Simulation summary

Sc3InGaN5 (scandium indium gallium nitride) in Imm2, No. 44, (001) plane strained biaxially by -4.5%; mBJ; hole mass (harmonic mean over directions): 0.533 m_e
Sc2Pb in P4/nmm, on the lattice of Sc2Sb; DFT (PBEsol); density of states within about 0.2 eV of the Fermi level: 0.700 states/eV per atom
Pt5ZnSi (platinum zinc silicide) in P4/mmm, No. 123; DFT (LDA) (remark: doubtful); density of states within about 0.2 eV of the Fermi level: 0.634 states/eV per atom
Sr2Ti2O5 (strontium titanium oxide) in P4/mmm, No. 123; LAK; formation energy: -3.2 eV/atom
GeSiC in Ima2, No. 46, at 3 gigapascals; hybrid DFT (HSE06); theoretical band gap: 0.0 eV
CrW2Se4Te2 in P3m1, No. 156; r2SCAN+rVV10; formation energy: -0.4 eV/atom
C in Fd-3m; DFT (PBEsol); theoretical band gap: 4.0 eV [experiment: band gap = 5.4 eV (diamond, 0 K)]
intermetallic WNb in Cmme, No. 67; DFT (PBEsol); formation energy: 0.0 eV/atom